Simulation summary

crystal	space group	case	theory	remark	result
substitutional Cl on the O site in amorphous Ga-Zn-O (Ga:Zn = 2:1)	-	-	HSE	a learned potential made the glass; not checked against measurements; a lower hop is often missed; one hop doesn't show how mobile it is	standard deviation over sites of the lowest single-hop barrier (charge +1, Cl moves to another place) 0.87 eV
AlH(CH3)2* ⟶ AlH(CH3)* + CH3* on Al/Ni-terminated NiAl(110) with a Cp areal density of 3.7 per nm²	-	1.64 nm² cell	harmonic transition-state theory on r2SCAN+rVV10//rev-vdW-DF2	the same calculation in rev-vdW-DF2 missed its lab check on clean surfaces' barriers; the barrier may be far too high, as the path may not begin at the reactant's lowest pose	log10 of the backward rate constant in s⁻¹ (300 °C, per site at unit coverages) 10.6
interstitial Ga near the interface of amorphous SiO2 on amorphous InGaZnO4 (model 2)	-	2.3 Å into the amorphous SiO2 from interface 2, bonded to 4 O at charge +3, bonded to 1 O at charge +1, Fermi level at the VBM of amorphous InGaZnO4, against α-Ga	HSE	one site in one model; not converged with the cell's size; its depth differs with its charge; a hybrid's energy for a metal is a doubtful reference; not checked against measurements	formation energy (charge +3) -6.79 eV
single Sb atom adsorbed on TiN(111) with a monolayer of NH in the positions the next N layer would occupy	-	-	transition-state theory on rev-vdW-DF2	the same calculation in r2SCAN+rVV10 missed its lab check on barriers; it has partly or wholly broken a bond of the surface; an idealized termination; the prefactor is assumed, and may be tenfold off	rate per path of hopping in the easiest direction (25 °C) 0.035 s⁻¹; rate per path of hopping in the easiest direction (100 °C) 32 s⁻¹; rate per path of hopping in the easiest direction (250 °C) 82000 s⁻¹; rate per path of hopping in the easiest direction (400 °C) 6.8e+06 s⁻¹
C substituting for Si close to the interface between SiO2 and 4H-SiC(1-100)	-	0.3 Å into the amorphous SiO2 from interface 1, at a site bonded to 1 C + 3 O	HISS	one site in one model; a metastable level in HSE06; includes a wider rearrangement of the stack; involves a charge that breaks a bond of the interface's own; the same calculation in HSE06 missed its lab check	transition level above valence band of 4H-SiC (-1/-2) 2.20 eV
adsorbed HCOOH on Rh(111) with preadsorbed CH2CHCH2 at 3.0 per nm²	-	1.01 nm² cell	optB88-vdW//rev-vdW-DF2	the same calculation in rev-vdW-DF2 missed its lab check on clean surfaces; an adsorbed state may be short-lived	change in adsorption energy from the clean surface (positive if weaker) 0.10 eV
single O vacancy near where HfO2 meets the Ga-terminated (001) face of GaAs	-	0.1 Å into the GaAs from interface 1, the upper cation-terminated (001) face of GaAs against HfO2, total charge +1, reaction: H in the O vacancy → the vacancy + H on a nearby anion	r²SCAN	one path at one site in one model; not checked against measurements	forward barrier 1.47 eV; reverse barrier 1.08 eV; reaction energy (final less initial state) 0.39 eV
cleavage of the Si-N bond in Si(NHSiH3)(OH)2-NHSiH3 (Si3N4 cluster model) by aqueous F⁻ in the presence of NH4⁺	-	3 further explicit waters, etchant at 1 mol/L, its parts already together, associative path	ωB97M-V/SMD//B3LYP-D4	this method missed its lab check	Gibbs energy of the reactant complex relative to the separated reactants (25 °C) 20.1 kJ/mol; Gibbs energy of the first transition state relative to the separated reactants (Si-F forms, 25 °C) 40.3 kJ/mol; Gibbs energy of the first intermediate relative to the separated reactants (adduct, 25 °C) 26.0 kJ/mol; Gibbs energy of the second transition state relative to the separated reactants (H transfer, 25 °C) 41.6 kJ/mol; Gibbs energy of the second intermediate relative to the separated reactants (adduct, 25 °C) 18.1 kJ/mol; Gibbs energy of the third transition state relative to the separated reactants (Si-N breaks, 25 °C) 23.0 kJ/mol
amorphous InZnO_x (In/Zn = 1/2)	-	O atom (bonded to 5 Zn; 2.78 Å from the defect) at an O vacancy (charge 0; the missing O was bonded to 4 Zn; nearest metals Zn at 1.4 Å, Zn at 1.6 Å, Zn at 1.7 Å, Zn at 2.3 Å and Zn at 3.1 Å)	HSE06 on r2SCAN geometries	such values missed their lab check; a learned potential made the glass	quadrupole coupling C_Q of ¹⁷O -1.61 MHz
isolated slab of 6 cation layers cleaved from bulk rutile TiO2 (P42/mnm) along the (110) plane	-	2×1 cell, bare, doped with 2 Al for Ti and 1 O vacancy per 38 Å² cell, dopants in the outermost cation layer	LDA on r2SCAN+rVV10 geometries	not checked against measurements	solution energy (taking up corundum and giving off rutile TiO2) 0.948 eV per Al; change on doping in the vacuum-level step (face near the dopants minus far face) -0.40 eV
[Ce(C6H15NO3)(H2O)5]3+ cation in aqueous media	-	capped square antiprismatic, doublet, ligand bound by 3 alcohol OH and 1 amine N, protonated at coordinated alcohol O ×3; ligand, in any protonation state: triethanolamine	B3LYP-D4/C-PCM with no outer waters	-	O-H bond length of the most positive H 0.970 Å; zero-point energy 901.1 kJ/mol; coordination number of Ce 9
additional cobalt atom in the amorphous Hf2Si2O5N2 matrix	-	mean over cells' lowest sites	DD-PBE0 on r2SCAN geometries	not checked against measurements; a learned potential made the glass; charge or spin leaves the guest in some cells; this method may prefer other sites	transition level above valence band (+3/+2) 0.70 eV
cobalt	P6_3/mmc	unsupported (0001) film with a thickness of 1.19 nm, made, 6 atomic layers, with 9.6 Cl atoms/nm² adsorbed in an ordered layer on the top face	GGA-PBEsol	not checked against measurements; the adsorbed atoms are so close that they probably repel and overlap	adsorption energy per Cl atom (against ½ Cl2, negative if bound, without zero-point energy) -1.15 eV
fluorine-terminated m-HfO2(001) with a bridging F density of 7.6 nm⁻²	-	Cl atom (in Cl3Si; bonded to Si; one of 2 alike) of reacted SiCl4 (split into Cl3Si (on Hf and O) and Cl (on Hf)), coverage 0.95 per nm²	r2SCAN+rVV10	one of several forms of this termination; the surface is metastable, as it has a lower form; other products may be lower	bond length Cl-Si 2.01 Å; height above the adsorbate-free surface's top heavy atom 2.6 Å
Ge(100)-(2×1) with each dimer capped by two Cl, one per atom, plus 12.5 adsorbed O per nm²	-	1.28 nm² cell	r2SCAN+rVV10	a rebuilt layer, which a real surface needn't reach	mean Bader charge (added O bonded to 2 Ge, with at least one of those over 0.6 Å above it) -1.25 e; mean O-Ge bond length (added O bonded to 2 Ge, with at least one of those over 0.6 Å above it) 1.761 Å
β-Si3N4(0001) with 6.0 NH2 and 6.0 NH per nm²	-	reaction N-H* + Si(OMe)4 → N-Si(OMe)3* + MeOH (first ligand exchange), 1.50 nm² cell	r2SCAN+rVV10	this method missed its lab check on barriers; a higher saddle may lie on the way	activation barrier (from the adsorbed state) 1.09 eV; transition-state energy (relative to the separated reactants) 0.39 eV; reverse barrier (from the adsorbed products) 0.72 eV; overall barrier (largest rise from any state to a later one, desorption included) 1.09 eV
reaction AlH3(N(CH3)3)* → AlH2(N(CH3)3)* + H* on Ir(111) precovered with 2.5 Me-amd per nm²	-	1.61 nm² cell, Me-amd: N,N'-dimethylacetamidinate	r2SCAN+rVV10//rev-vdW-DF2	the same calculation in rev-vdW-DF2 missed its lab check on clean surfaces' barriers	energy of the transition state relative to the gas-phase reactant -3.91 eV
molybdenum phosphide	P-6m2	unsupported (11-20) film with a thickness of 0.65 nm, made, 4 atomic layers, with 5.6 Cl atoms/nm² adsorbed in an ordered layer on the top face, 300 K, current along [1-100]	r²SCAN	not checked against measurements; magnetic here, unlike the bulk, perhaps spuriously; functionals differ widely on its moments; the adsorbed atoms are so close that they probably repel and overlap	ballistic conductance per width (Fermi level shifted by -0.2 eV) 2.56 G₀/nm; ballistic conductance per width (Fermi level shifted by -0.1 eV) 2.35 G₀/nm; ballistic conductance per width (Fermi level shifted by +0.1 eV) 1.84 G₀/nm; ballistic conductance per width (Fermi level shifted by +0.2 eV) 2.27 G₀/nm
MgZnSe2	P-4m2	substitutional Zr impurity at the Mg site, an ordered alloy	r2SCAN+rVV10 with HSE06 band edges	such peaks were too low in GaN	emission peak if radiative (hole capture at charge +1) 1.24 eV
OH-functionalized Si(111) surface with one group bonded to each top-layer Si	-	band of the Mo-Cl stretch of Cl bonded to Mo (mixed with the torsion of OH bonded to Si; skeletal bend at Mo bonded to Cl and three O; one mode per cell) at the reacting site after the step O-H* + MoO2Cl2 → O-MoO2Cl* + HCl, 1.2 nm² cell	GGA-PBEsol	not checked against measurements; an idealized termination; the product may have lower forms	infrared intensity (per cell, field normal to the surface) 13 km/mol
porous OSG (SiCOH) network of composition Si27C18O45H54 with three Si atoms for every two methyl groups	-	reaction Si-CH3 + CH3OH → Si-OCH3 + CH4 of one molecule with one Si-CH3 bond, at one 1.83 Å bond picked as typical, with the attacked Si bonded to 3 O and 1 C, and the leaving C to 3 H and 1 Si at angles of 110°, 110° and 112° to the bond	PBE0-D3(BJ) on r2SCAN+rVV10 geometries	the glass is a bond-switching model	calculated gap of the cell at Γ (before the molecule comes) 7.82 eV; calculated gap of the cell at Γ (with the molecule beside it, before it reacts) 7.08 eV; calculated gap of the cell at Γ (at the transition state) 7.19 eV; calculated gap of the cell at Γ (in the product) 7.73 eV
α-quartz silica	-	substitutional Sn impurity at the Si site adjacent to a substitutional P impurity at the Si site, net spin 1 μB at charge 0 and 0 μB at charge -1, in a metastable form at charge 0	r2SCAN + one-dimensional multiphonon theory with HSE06 coupling	one vibration describes it poorly; other routes probably dominate; such values missed their lab check badly, and real capture can be far faster	direct multiphonon capture cross-section at 300 K (hole capture at charge -1) 1.7e-24 cm²
glassy Ga2O3	-	O atom (neighbours Ga at 1.82 Å (which has 4 O), Ga at 1.87 Å (4 O), Ga at 2.11 Å (6 O)), defect-free, quenched sample 5, 1 eV broadening, energy scale calibrated to ZnO's measured peak	LAK with a full core hole on r2SCAN geometries	such values missed their lab check; a learned potential made the glass	onset of the O K-edge absorption (where the cross-section reaches 0.25 Mb) 532.30 eV; centroid of the O K-edge absorption (over 528 to 548 eV) 538.66 eV; peak energy of the O K-edge absorption (1st of 3 peaks) 534.1 eV; peak energy of the O K-edge absorption (2nd of 3 peaks) 538.9 eV; peak energy of the O K-edge absorption (3rd of 3 peaks) 541.1 eV
the second transition state in the aqueous cleavage of the Al-P bond of AlCl2(H2O)-PH2 (a cluster model of AlP) by HCl	-	3 further explicit waters, etchant at 1 mol/L, its parts already together, a path on which the metal first binds the new group; at this point: Al-Cl forms	B3LYP-D4/C-PCM	-	Al-P distance (bond to the leaving group) 2.507 Å; magnitude of the imaginary frequency 66 cm-1; Al-Cl distance (forming bond) 3.151 Å; angle between the forming bond and the bond to the leaving group 74 degrees